BaPtZn in P63/mmc, V_Ba× center, vs. pure elements, 24 atoms/cell by HSE06 hybrid DFT (remark: doubtful: it includes the strain energy of another functional's geometry) -> defect formation energy 2.8 eV